Calculated properties

PBEsol on HSE06 geometries run on wurtzite AlN in P63mc, defect pair of Ti substituting for Al and Ga substituting for Al, charge 0, spin 1/2, about C1 symmetry, nucleus: Al with 4 N at 1.88 to 1.90 Å, 3.03 Å from the atom with the most spin finished: ²⁷Al CQ = -1.50 MHz, integrated spin magnetization in the atom's Voronoi volume = 0.007 electrons
ωB97X-D3(BJ) run on gas-phase conversion of ScBr3 to Sc(SiHCl2)Br2 via silylation by SiH2Cl2 with release of HBr (remark: a species has a lower isomer; an atom bridges the metal and another atom in the product) finished: distance between the newly bonded Sc and Si atoms in the first product = 2.61 Å, Mayer bond order (MBO) of the newly formed Sc–Si bond in the first product = 0.73, Hirshfeld stockholder charge on the first product's scandium atom = 0.43 e
CCSD(T)//ωB97X-D3(BJ) run on the gas-phase oxidative addition Ru(CO)4 + HF → RuHF(CO)4 (remark: the same calculation in ωB97M-V missed its lab check on activation energies; its basis overbinds saddles with such heavy atoms, so the barrier is probably too low) finished: ΔH‡(298 K) relative to separated reactants on the singlet surface = 74.3 kJ/mol
HSEsol run on zinc-blende ZnSe, P substituting for Se, ground-state structure at each charge state q (remark: not checked against measurements) finished: P_min (q = 0), lowest principal value of the elastic dipole tensor Pij (P > 0 for expansion) = -4.7 eV, second-largest principal component of the elastic dipole tensor for charge state 0 (positive if the defect expands the lattice) = -0.2 eV, largest eigenvalue of the defect force-dipole tensor at charge 0 (positive when the defect expands the lattice) = -0.2 eV
r2SCAN+rVV10//rev-vdW-DF2 run on elementary step AlH(CH3)2* → Al(CH3)2* + H* on IrAl(110) (Al/Ir termination, Cl precoverage 7.8 nm⁻²), lateral cell area: 1.02 nm² (remark: the same calculation in rev-vdW-DF2 missed its lab check on clean surfaces' barriers; the saddle has no imaginary mode on a rigid slab; the layer rearranges into a higher form than its reference, and a lower one may exist; the saddle is mainly another motion than the bond's breaking; the top lies below the separated reactants or products) finished: Ea,rev (from separately adsorbed products) = 0.63 eV
optB88-vdW//rev-vdW-DF2 run on *Co(CH2CHCH2)(CO)3 + *O → *Co(CO)3 + *CH2CHCH2O on Co(0001) (remark: the same calculation in rev-vdW-DF2 missed its lab check; a ligand is bound by another atom than usual; only an estimate, as no saddle converged) finished: activation energy Ea (reference: reactants adsorbed separately) = 1.54 eV
r2SCAN run on a-Ga-Zn-O (cation ratio Ga:Zn = 1:2), O atom (bonded to 1 Ga and 2 Zn; 3.08 Å from the defect) at interstitial H (charge -1; as a hydroxyl; nearest metals Ga at 2.5 Å, Zn at 2.6 Å, Ga at 2.7 Å, Zn at 2.7 Å and Zn at 2.7 Å) (remark: such values missed their lab check; a learned potential made the glass; metals trap two of the electrons, and in HSE06 such forms are almost never as stable as charge +1) finished: ¹⁷O quadrupole coupling constant (C_Q) = 2.61 MHz, quadrupolar asymmetry parameter ηQ = 0.43
DD-PBE0 on HSE06 geometries run on monoclinic HfO2 in P21/c, In on Hf's site next to Nb on Hf's site, charge +1, spin 1/2, about C1 symmetry finished: sum of Hf atomic spin populations = -0.03 electrons, sum of In atomic spin populations = 0.00 electrons, sum of Nb atomic spin populations = 0.00 electrons, sum of O atomic spin populations = 1.03 electrons
r2SCAN molecular dynamics run on initially bare Mo(100), then modified (added F: 7.6 per nm²), recoil ejection of MoF from the surface, kick along the outward normal to the group MoF as a whole with ligands that it shared with its neighbours, which has 9 Mo-Mo, 1 Mo-F and 1 F-Mo bonds to the surface and whose Mo lies 1.52 Å below the highest atom, 0.79 nm² cell at 0 K (remark: this method missed its lab check on differences between elements' cohesive energies; it probably has to squeeze past another atom; the threshold for a recoil of one of its atoms alone could be quite different) finished: critical recoil energy = 8.41 eV, recoil threshold in units of the frozen-atom removal energy = 1.08
ωB97M-V//r2SCAN+rVV10 run on LaCl3(10-10), reaction La* + 3 Cl* + 2 Hdmae(g) → La vacancy + LaCl(dmae)2(g) + 2 HCl(g) (dmae = 2-dimethylaminoethoxide) at a top La atom (originally bonded to 8 Cl), 1.96 nm² cell (remark: r2SCAN+rVV10 missed its lab check on which materials etch) finished: ΔE_overall per atom removed = 5.26 eV
PBEsol ΔSCF on r2SCAN geometries run on anatase TiO2 in I41/amd, Bi substituting for Ti, charge -1, atom: Ti with 6 O at 1.91 to 2.01 Å, 3.2 Å from the defect (remark: such values missed their lab check, which had only other elements) finished: Ti 2p binding energy shift with respect to the pristine bulk = -0.49 eV
ωB97X-D3(BJ) run on activated complex in the gas-phase protolytic reaction between PtHF5 and H2 that yields PtH2F4 and HF, triplet pathway, step 2 of 2 finished: distance between the H and F atoms that become bonded in the reaction = 0.94 Å, Mayer bond order of the H–F bond formed in the reaction = 0.91
r2SCAN on HSE06 geometries run on Si-I, defect pair of substitutional Bi and substitutional Au, charge +1, spin 3/2, about C3v symmetry, nucleus: Si with 3 Si at 2.34 Å and 1 Au at 2.41 Å, 2.41 Å from the atom with the most spin, mean of 3 alike (remark: the ground state is unsure) finished: integrated spin magnetization in the atom's Voronoi volume = 0.271 electrons
r2SCAN+rVV10 run on Li-doped wurtzite ZnO with 4.17% cation substitution and compensating O vacancies on 2.08% of O sites, σ = 0, monodomain, single SQS configuration, Zn46Li2O47 (remark: not checked against measurements) finished: stress-form piezoelectric constant (e33) = 1.28 C/m², stress-form piezoelectric constant (e31) = -0.66 C/m², stress-form piezoelectric constant (e15) = -0.50 C/m², piezoelectric stress constant e31,f of a clamped thin film = -1.35 C/m²
harmonic transition-state theory on optB88-vdW//rev-vdW-DF2 run on elementary step AlH(CH3)2* → AlH(CH3)* + CH3* over the Al termination of RuAl(100) in the presence of preadsorbed fluorine (13.0 atoms/nm²), lateral cell area: 1.07 nm² (remark: the same calculation in rev-vdW-DF2 missed its lab check on clean surfaces' barriers; the barrier may be too high, as the path starts above the reactants' lowest state; the saddle has no imaginary mode on a rigid slab; the surface itself rearranges; the layer rearranges into a higher form than its reference, and a lower one may exist; any barrier to entering the layer is left out; the saddle is mainly another motion than the bond's breaking) finished: decadic logarithm of the reactive sticking coefficient at 300 °C in the absence of blocking by the layer = -3.1
r2SCAN run on interstitially incorporated Mo in amorphous Hf2Si2O5N2, +2 charge state, Fermi level at the middle of the gap, averaged over supercells using the most stable site in each (remark: not checked against measurements; a learned potential made the glass) finished: solution energy relative to bulk Mo = 2.08 eV, E_sol (ref. free Mo atom) = -3.54 eV
binary-encounter-Bethe (BEB) theory on G0W0 levels//ωB97X-D3(BJ) run on gaseous BFI, name: fluoroiodoboron (remark: not checked against measurements) finished: ⟨σ_ion v⟩ for Maxwellian electrons at kT_e = 2 eV = 3.4e-16 m³/s, ⟨σ_ion v⟩ for Maxwellian electrons at kT_e = 3 eV = 2.5e-15 m³/s, ⟨σ_ion v⟩ for Maxwellian electrons at kT_e = 5 eV = 1.4e-14 m³/s, ⟨σ_ion v⟩ for Maxwellian electrons at kT_e = 10 eV = 6.5e-14 m³/s
r2SCAN run on OsAl in Pm-3m, Ag substituting for Al (remark: not checked against measurements) finished: dissolution energy of Ag with elemental bulk Ag and Al as reference states = 3.74 eV
HSE06 run on V_N carrying 2 extra H atoms near the Si3N4 interface with the polar faces of GaN, depth 6.0 Å in the GaN, N-polar (000-1) face against Si3N4, interface 2 (remark: one site in one model) finished: spin-only total magnetic moment of the supercell, charge state -1 = 0.00 μ_B
binary-encounter-Bethe (BEB) theory on G0W0 levels//ωB97X-D3(BJ) run on gaseous TiHF, name: fluorohydridotitanium (remark: not checked against measurements) finished: total EI cross section (8 eV) = 0.0181 Å², total EI cross section (10 eV) = 0.218 Å², total EI cross section (12 eV) = 0.674 Å², total EI cross section (15 eV) = 1.41 Å², total EI cross section (20 eV) = 2.71 Å², total EI cross section (30 eV) = 4.28 Å²
r2SCAN on HSE06 geometries run on hexagonal La2O3, defect pair of Ge substituting for La and Al substituting for La, charge 0, spin 1/2, about C1 symmetry, nucleus: Ge with 3 O at 1.80 to 1.83 Å, part of the defect and with the most spin (remark: this charge is never the stable one) finished: ⁷³Ge quadrupolar coupling constant = -13.9 MHz, integrated spin magnetization in the atom's Voronoi volume = 0.491 electrons
r2SCAN+rVV10 run on polar o-phase (Pca21) Hf0.5Zr0.5O2 (001) film with 3 layers of metal ions and vacuum on both sides, polar direction c, Hf/Zr/Hf/Zr plane sequence, 1×2 slab cell, O²⁻ addition (positive face) and removal (negative face), 1 of each per 53 Å² cell (remark: not checked against measurements; the bare film is only metastable; it may have no barrier to the lower form; only metastable) finished: energy change relative to the bare film per pair of surface charges added (negative = favorable) = -1.963 eV, ionisation energy change ΔIE from the bare film (bulk band-edge reference, two-face average) = 0.62 eV
ωB97M-V/SMD//B3LYP-D4 run on intermediate II of the aqueous-phase hydrolysis of Si–Ge in SiH2(GeH3)–GeH3 (SiGe cluster), 6 further explicit waters, in pure water, associative path; at this point: with the bond broken and a new group on the center finished: net atomic charge of the silicon centre from intrinsic atomic orbitals = 0.86 e, IAO partial charge of the leaving germanium atom = -0.34 e, new-bond Si–O Wiberg index = 0.72
CCSD(T) with measured sublimation enthalpies and rev-vdW-DF2's formation energy of the solid run on reaction 2 Ni(CH2CHCH2)Cp(g) + 17/2 [AlH(CH3)2]2(g) → Ni2Al3(s) + 2 Al(CH2CHCH2)(CH3)2(g) + 2 AlCp(g) + 10 Al(CH3)3(g) + 17/2 H2(g) finished: reaction enthalpy at 298 K = 3.63 eV